SiHCl* → SiH* + Cl* on the Si-terminated tetragonal WSi2(112) surface / harmonic transition-state theory on rev-vdW-DF2 (remark: this method missed its lab check on barriers) / log10 of the forward rate constant in s⁻¹ at 200 °C 9.9 / log10 of the forward rate constant in s⁻¹ at 300 °C 10.3 / log10 of the forward rate constant in s⁻¹ at 400 °C 10.6
the reaction Co(CH3NC(CH3)NCH2)(Me-amd)* → Co(Me-amd)* + CH3NC(CH3)NCH2* on Co/Si-terminated CoSi(100), Me-amd: N,N'-dimethylacetamidinate / harmonic transition-state theory on rev-vdW-DF2 (remark: this method missed its lab check on barriers; no saddle, and the path may rise further) / log10 of the forward rate constant in s⁻¹ at 200 °C 7.9 / log10 of the forward rate constant in s⁻¹ at 300 °C 8.7 / log10 of the forward rate constant in s⁻¹ at 400 °C 9.3 / log10 of the backward rate constant in site⁻¹ s⁻¹ at 300 °C and unit coverages 8.6
bimolecular surface reaction of Al(CH3)3Cl and RuCl(CO)3 adsorbates to Ru(CH3)Cl(CO)3 and Al(CH3)2Cl adsorbates on the (0001) face of ruthenium / harmonic transition-state theory on RPBE//rev-vdW-DF2 (remark: a bond is so stretched that an adsorbate may be little more than its pieces; close to its periodic image, so may depend on the cell's size; the barrier may be far too high, as the path may not begin at the reactant's lowest pose; the path may not begin at the reactant's pose; only an estimate, as no saddle converged) / lg(kf/s⁻¹) at 200 °C, site-normalised, unit coverages -8.6 / lg(kf/s⁻¹) at 300 °C, site-normalised, unit coverages -4.6 / lg(kf/s⁻¹) at 400 °C, site-normalised, unit coverages -1.7
CH3F* → CH3* + F* on Al/Rh-terminated RhAl(110) / harmonic transition-state theory on r²SCAN+rVV10//rev-vdW-DF2 (remark: the same calculation in rev-vdW-DF2 missed its lab check on barriers) / log10 of the forward rate constant in s⁻¹ at 200 °C 5.9 / log10 of the forward rate constant in s⁻¹ at 300 °C 7.2 / log10 of the forward rate constant in s⁻¹ at 400 °C 8.2 / log10 of the backward rate constant in site⁻¹ s⁻¹ at 300 °C and unit coverages -4.5 / log10 of the reactive sticking coefficient at 300 °C -4.9
the reaction COH* → OH* + C* on Ir(211) / harmonic transition-state theory on r²SCAN+rVV10//rev-vdW-DF2 (remark: the same calculation in rev-vdW-DF2 missed its lab check on barriers) / log10 of the forward rate constant in s⁻¹ at 200 °C -0.8 / log10 of the forward rate constant in s⁻¹ at 300 °C 1.6 / log10 of the forward rate constant in s⁻¹ at 400 °C 3.2 / log10 of the backward rate constant in site⁻¹ s⁻¹ at 300 °C and unit coverages -0.4
the reaction CH3CHC(O)CHCHCHCH* + O* → CH3CHC(O)CHCHCHC* + OH* on Rh(111) / harmonic transition-state theory on r²SCAN+rVV10//rev-vdW-DF2 (remark: the same calculation in rev-vdW-DF2 missed its lab check on barriers; the slab's lower magnetic state isn't used) / lg(kf/s⁻¹) at 200 °C, site-normalised, unit coverages 0.4 / lg(kf/s⁻¹) at 300 °C, site-normalised, unit coverages 2.7 / lg(kf/s⁻¹) at 400 °C, site-normalised, unit coverages 4.3 / log10 of the backward rate constant in site⁻¹ s⁻¹ at 300 °C and unit coverages 3.3
the reaction cyclo[C(CH2CH3)(O)CHCHCHCHCH]* → cyclo[C(CH2CH3)(O)CCHCHCHCH]* + H* on Mo(321) / harmonic transition-state theory on optB88-vdW//rev-vdW-DF2 (remark: the same calculation in rev-vdW-DF2 missed its lab check on barriers) / log10 of the forward rate constant in s⁻¹ at 200 °C 4.8 / log10 of the forward rate constant in s⁻¹ at 300 °C 6.3 / log10 of the forward rate constant in s⁻¹ at 400 °C 7.3 / log10 of the backward rate constant in site⁻¹ s⁻¹ at 300 °C and unit coverages 3.5
CHCHC* dissociation into CHC* and CH* on the Hf/N-terminated HfN(100) surface / harmonic transition-state theory on r²SCAN+rVV10//rev-vdW-DF2 (remark: the same calculation in rev-vdW-DF2 missed its lab check on barriers; the program warned about an electronic state) / log10 of the forward rate constant in s⁻¹ at 200 °C -6.7 / log10 of the forward rate constant in s⁻¹ at 300 °C -3.2 / log10 of the forward rate constant in s⁻¹ at 400 °C -0.7 / log10 of the backward rate constant in site⁻¹ s⁻¹ at 300 °C and unit coverages 2.9
reaction Cu(cod)* → Cu* + cod* on Cu(111), cod: 1,5-cyclooctadiene / harmonic transition-state theory on optB88-vdW//rev-vdW-DF2 (remark: the same calculation in rev-vdW-DF2 missed its lab check on barriers) / log10 of the forward rate constant in s⁻¹ at 200 °C 5.0 / log10 of the forward rate constant in s⁻¹ at 300 °C 6.4 / log10 of the forward rate constant in s⁻¹ at 400 °C 7.4 / log10 of the backward rate constant in site⁻¹ s⁻¹ at 300 °C and unit coverages 12.1
Ti(NH2)Cl3* dissociation into TiCl3* and NH2* on the N/Ti-terminated TiN(100) surface / harmonic transition-state theory on RPBE//rev-vdW-DF2 / log10 of the forward rate constant in s⁻¹ at 200 °C -3.5 / log10 of the forward rate constant in s⁻¹ at 300 °C -0.5 / log10 of the forward rate constant in s⁻¹ at 400 °C 1.7 / log10 of the backward rate constant in site⁻¹ s⁻¹ at 300 °C and unit coverages 9.7
Co(CH2CHCH2)(CO)* → Co(CO)* + CH2CHCH2* on Si-terminated CoSi2(111) / harmonic transition-state theory on rev-vdW-DF2 (remark: this method missed its lab check on barriers) / log10 of the forward rate constant in s⁻¹ at 200 °C 7.2 / log10 of the forward rate constant in s⁻¹ at 300 °C 8.4 / log10 of the forward rate constant in s⁻¹ at 400 °C 9.3 / log10 of the backward rate constant in site⁻¹ s⁻¹ at 300 °C and unit coverages 5.3
surface reaction CHC_ads → CH_ads + C_ads over Co(0001) / harmonic transition-state theory on RPBE//rev-vdW-DF2 / log10 of the forward rate constant in s⁻¹ at 200 °C -2.4 / log10 of the forward rate constant in s⁻¹ at 300 °C 0.3 / log10 of the forward rate constant in s⁻¹ at 400 °C 2.2 / log10 of the backward rate constant in site⁻¹ s⁻¹ at 300 °C and unit coverages 6.0
the reaction Ti(C2H5)CpCl2* + H* → TiCpCl2* + C2H6* on Al-terminated γ-TiAl(110) / harmonic transition-state theory on RPBE//rev-vdW-DF2 (remark: the barrier may be far too high, as the path may not begin at the reactant's lowest pose) / lg(kf/s⁻¹) at 200 °C, site-normalised, unit coverages 0.2 / lg(kf/s⁻¹) at 300 °C, site-normalised, unit coverages 2.5 / lg(kf/s⁻¹) at 400 °C, site-normalised, unit coverages 4.1
reaction Ru(acac)(CO)2* → Ru(CO)2* + acac* on Ru/Si-terminated CsCl-type RuSi(110), acac: acetylacetonate / harmonic transition-state theory on RPBE//rev-vdW-DF2 (remark: the saddle is mainly another motion than the bond's breaking) / log10 of the forward rate constant in s⁻¹ at 200 °C -1.0 / log10 of the forward rate constant in s⁻¹ at 300 °C 1.5 / log10 of the forward rate constant in s⁻¹ at 400 °C 3.3 / log10 of the backward rate constant in site⁻¹ s⁻¹ at 300 °C and unit coverages 3.1
the reaction Al(CH3CH(CH2)CH3)2* → Al(CH3CH(CH2)CH3)* + CH3CH(CH2)CH3* on Al-terminated Al3Ti(110) / harmonic transition-state theory on rev-vdW-DF2 (remark: this method missed its lab check on barriers; no saddle was found on the path) / log10 of the forward rate constant in s⁻¹ at 200 °C 12.7 / log10 of the forward rate constant in s⁻¹ at 300 °C 12.7 / log10 of the forward rate constant in s⁻¹ at 400 °C 12.8 / log10 of the backward rate constant in site⁻¹ s⁻¹ at 300 °C and unit coverages 12.4
WI3* → WI2* + I* on W(110) / harmonic transition-state theory on rev-vdW-DF2 (remark: this method missed its lab check on barriers; a bond is so stretched that an adsorbate may be little more than its pieces) / log10 of the forward rate constant in s⁻¹ at 200 °C 9.6 / log10 of the forward rate constant in s⁻¹ at 300 °C 10.0 / log10 of the forward rate constant in s⁻¹ at 400 °C 10.4 / log10 of the backward rate constant in site⁻¹ s⁻¹ at 300 °C and unit coverages 6.2
the reaction Al(dmap)I* → AlI* + dmap* on Al/Ni-terminated NiAl(110), dmap: 1-dimethylamino-2-propoxide / harmonic transition-state theory on RPBE//rev-vdW-DF2 / log10 of the forward rate constant in s⁻¹ at 200 °C -4.5 / log10 of the forward rate constant in s⁻¹ at 300 °C -1.4 / log10 of the forward rate constant in s⁻¹ at 400 °C 0.8 / log10 of the backward rate constant in site⁻¹ s⁻¹ at 300 °C and unit coverages 7.3
H2* -> 2 H* on Al-terminated Al3Ta(110) / harmonic transition-state theory on optB88-vdW//rev-vdW-DF2 (remark: the same calculation in rev-vdW-DF2 missed its lab check on barriers) / log10 of the forward rate constant in s⁻¹ at 200 °C -0.1 / log10 of the forward rate constant in s⁻¹ at 300 °C 1.6 / log10 of the forward rate constant in s⁻¹ at 400 °C 2.8 / log10 of the backward rate constant in site⁻¹ s⁻¹ at 300 °C and unit coverages 5.9 / log10 of the reactive sticking coefficient at 300 °C -9.8
COOH* dissociation into CO* and OH* on the Al/Sc-terminated Al3Sc(111) surface / harmonic transition-state theory on rev-vdW-DF2 (remark: this method missed its lab check on barriers) / log10 of the forward rate constant in s⁻¹ at 200 °C 9.3 / log10 of the forward rate constant in s⁻¹ at 300 °C 10.2 / log10 of the forward rate constant in s⁻¹ at 400 °C 10.9 / log10 of the backward rate constant in site⁻¹ s⁻¹ at 300 °C and unit coverages -1.3
Langmuir–Hinshelwood reaction of TaNCl3* with H* yielding TaNCl2* and HCl* on N-terminated epsilon-TaN(10-11) / harmonic transition-state theory on optB88-vdW//rev-vdW-DF2 (remark: the same calculation in rev-vdW-DF2 missed its lab check on barriers; probably too high; only an estimate, as no saddle converged; a reactant or product has no intact minimum) / lg(kf/s⁻¹) at 200 °C, site-normalised, unit coverages -17.8 / lg(kf/s⁻¹) at 300 °C, site-normalised, unit coverages -12.0 / lg(kf/s⁻¹) at 400 °C, site-normalised, unit coverages -7.9
the reaction MoI2* → MoI* + I* on Si-terminated Mo3Si(110) / harmonic transition-state theory on optB88-vdW//rev-vdW-DF2 (remark: the same calculation in rev-vdW-DF2 missed its lab check on barriers) / log10 of the forward rate constant in s⁻¹ at 200 °C 7.7 / log10 of the forward rate constant in s⁻¹ at 300 °C 8.6 / log10 of the forward rate constant in s⁻¹ at 400 °C 9.2 / log10 of the backward rate constant in site⁻¹ s⁻¹ at 300 °C and unit coverages 12.1
elementary step cyclo[CH(SiI2)CHCHCHCH]* → cyclo[CH(SiI)CHCHCHCH]* + I* over Si-terminated RhSi(011) (MnP structure, lattice parameters b < a < c) / harmonic transition-state theory on rev-vdW-DF2 (remark: this method missed its lab check on barriers) / log10 of the forward rate constant in s⁻¹ at 200 °C 10.1 / log10 of the forward rate constant in s⁻¹ at 300 °C 10.5 / log10 of the forward rate constant in s⁻¹ at 400 °C 10.8 / log10 of the backward rate constant in site⁻¹ s⁻¹ at 300 °C and unit coverages 10.9
O atom transfer from adsorbed CH3CCHC(CH2)O to the Si-terminated NiSi2(111) surface, leaving CH3CCHCCH2* / harmonic transition-state theory on rev-vdW-DF2 (remark: this method missed its lab check on barriers; the barrier may be too low, as DFT didn't follow the whole path) / log10 of the forward rate constant in s⁻¹ at 200 °C 4.3 / log10 of the forward rate constant in s⁻¹ at 300 °C 5.9 / log10 of the forward rate constant in s⁻¹ at 400 °C 7.0 / log10 of the backward rate constant in site⁻¹ s⁻¹ at 300 °C and unit coverages 6.1
formation of MoNCl2* and Cl* from MoNCl3* on the Mo/N-terminated β-Mo2N(001) slab / harmonic transition-state theory on optB88-vdW//rev-vdW-DF2 (remark: the same calculation in rev-vdW-DF2 missed its lab check on barriers) / log10 of the forward rate constant in s⁻¹ at 200 °C 11.0 / log10 of the forward rate constant in s⁻¹ at 300 °C 11.3 / log10 of the forward rate constant in s⁻¹ at 400 °C 11.6 / log10 of the backward rate constant in site⁻¹ s⁻¹ at 300 °C and unit coverages 12.0